When interfacial diffusion of Y at the Rh(111)/α-quartz SiO₂(0001) coincidence interface with O termination (matched at 13:4 surface cells, rotated by 13.9°, SiO2 strained by -1.5% and -1.5%) is calculated with RPBE (remark: the same calculation in r2SCAN missed its lab check; an idealized interface; metastable, as the host can rebuild around the defect; the defect probably lies lower away from the interface), the activation energy difference relative to bulk diffusion, along the easiest direction is 0.47 eV and the activation energy in the easiest direction minus the bulk value, plus the segregation energy is -4.45 eV.

When Ru diffusion along the coincidence interface between Cu (111) and the (0001) face of β-Si₃N₄ (matched at 9:1 surface cells, rotated by 0°, Si3N4 strained by -0.3% and -0.3%) is calculated with PBEsol (remark: the same calculation in r2SCAN missed its lab check; an idealized interface; may depend on the cell's width), the activation energy difference relative to bulk diffusion, along the easiest direction is 0.09 eV and the activation energy in the easiest direction minus the bulk value, plus the segregation energy is -0.33 eV.

When Mn diffusion along the Σ13 (431)[-111] symmetric tilt grain boundary in fcc Cu is calculated with RPBE (remark: the same calculation in r2SCAN missed its lab check; may depend on the cell's width), the activation energy difference relative to bulk diffusion, along the easiest direction is -0.31 eV and the activation energy in the easiest direction minus the bulk value, plus the segregation energy is -0.58 eV.

We ran PBEsol on Cl diffusion along the coincidence interface of Mo(110) with Si-terminated 3C-SiC(111) (matched at 6:5 surface cells, rotated by 19.5°, SiC strained by 2.3% and 0.2%) (remark: the same calculation in r2SCAN missed its lab check; an idealized interface; may depend on the cell's width) and found that its activation energy difference relative to bulk diffusion, along the easiest direction is -0.92 eV and its activation energy in the easiest direction minus the bulk value, plus the segregation energy is -3.03 eV.

When O diffusion along the coincidence interface of Mo(110) with N-terminated wurtzite AlN(000-1) (matched at 6:5 surface cells, rotated by 19.5°, AlN strained by 1.4% and -0.6%) is calculated with r²SCAN (remark: this method missed its lab check; an idealized interface; the path in the bulk is nearly flat, and its top is unsure), the activation energy difference relative to bulk diffusion, along the easiest direction is 2.13 eV and the activation energy in the easiest direction minus the bulk value, plus the segregation energy is -0.36 eV.

When Cl diffusion along the coherent interface of Ir(111) with Ru(0001) (matched at 1:1 surface cells, rotated by 0°, Ru strained by 0.5% and 0.5%) is calculated with PBEsol (remark: the same calculation in r2SCAN missed its lab check; an idealized interface; the defect probably lies lower away from the interface), the activation energy difference relative to bulk diffusion, along the easiest direction is 0.49 eV and the activation energy in the easiest direction minus the bulk value, plus the segregation energy is -0.18 eV.

We ran RPBE on Re diffusion along the Σ5 (310)[001] symmetric tilt grain boundary in fcc Ir (remark: the same calculation in r2SCAN missed its lab check; may depend on the cell's width; not relaxed in its magnetic state) and found that its activation energy difference relative to bulk diffusion, along the easiest direction is -2.33 eV and its activation energy in the easiest direction minus the bulk value, plus the segregation energy is -2.56 eV.

When rhenium interfacial diffusion at the coincidence-lattice interface of Rh(111) against Al-terminated Al₂O₃(0001) in its α phase (matched at 3:1 surface cells, rotated by 30°, Al2O3 strained by -2.2% and -2.2%) is calculated with r²SCAN (remark: this method missed its lab check; an idealized interface; not relaxed in its magnetic state; the cell's two interfaces act on each other across the thin layer), the activation energy difference relative to bulk diffusion, along the easiest direction is -0.67 eV and the activation energy in the easiest direction minus the bulk value, plus the segregation energy is -0.92 eV.